## Cd<sub>4</sub>S<sub>2</sub>SeTe [P3m1], P3m1 order with 20% unlike pairs
MACE-MPA-0 (machine-learned potential) results
total energy minus that of the P3m1 configuration in which 40% of pairs are unlike: -2.596 meV/atom

## Sn2S2SeTe [P3m1], P3m1 order with 30% unlike pairs
DFT (LDA) results
remark: doubtful: it includes the strain energy of another functional's geometry
total energy minus that of the P3m1 configuration in which 40% of pairs are unlike: 1.704 meV/atom